Simulation summary

With HSE06, we obtain for monoclinic Y12SiGeTe6Se4 in C2/m an atomic volume of 26.6 Å³ per atom.
Calculations on a neutral zirconium-site vacancy (site 5 of 5) in rhombohedral HfZr5NbN7 in R3m (42-atom cell, chemical potentials of the pure elements) with r2SCAN+SOC (remark: doubtful: it includes the strain energy of another functional's geometry) yield an E_f of 2.67 eV.
Calculations on iridium-site platinum in orthorhombic YIrSn in Pnma (site fraction 1/8) with HSE06 yield a substitution energy E_sub of -0.78 eV.
Calculations on hafnium-site zirconium (next to 10 Hf and 2 In) in hexagonal Hf5In in P-62m (site fraction 1/30) with HSE06 yield a substitution energy E_sub of -0.08 eV.